Calculated properties

Task: estimate the RPBE//rev-vdW-DF2 result for N2H4* dissociation to 2 NH2* on the Mo(321) surface covered with 2.7 CH2CHCH2 per nm² (1.11 nm² cell).
Answer: reverse activation barrier from the separately adsorbed products 3.07 eV and energy of the transition state less that on the clean surface, both relative to the gas 0.90 eV

Task: estimate the r2SCAN+rVV10//rev-vdW-DF2 result for the reaction SiN(CH3)2* → N(CH3)2* + Si* on Ru/Si-terminated CsCl-type RuSi(110) precovered with 6.2 C per nm² (0.97 nm² cell) (remark: the same calculation in rev-vdW-DF2 missed its lab check on clean surfaces' barriers; the surface itself rearranges; the saddle has no imaginary mode on a rigid slab; the layer rearranges into a higher form than its reference, and a lower one may exist; may include a further rebuilding of the surface; the barrier may be too low, as DFT didn't follow the whole path; the saddle is mainly another motion than the bond's breaking).
Answer: reverse activation barrier from the separately adsorbed products 1.44 eV

Task: estimate the RPBE//rev-vdW-DF2 result for Si3H8(ads) → SiH3SiH2SiH2(ads) + H(ads) over Cp-precovered (1.9 per nm²) Co/Si-terminated CoSi(100) (1.56 nm² cell) (remark: an adsorbate has partly split).
Answer: reverse activation barrier from the separately adsorbed products 0.68 eV

Task: estimate the RPBE//rev-vdW-DF2 result for Si2H6* + Cl* → SiH3SiH2* + HCl* at the Si-terminated (110) facet of Mo3Si with 8.9 Cl per nm² already preadsorbed (1.35 nm² cell) (remark: the layer rearranges into a higher form than its reference, and a lower one may exist; the barrier may be too high, as the path starts above the reactants' lowest state; the surface itself rearranges).
Answer: reverse activation barrier from the separately adsorbed products 1.89 eV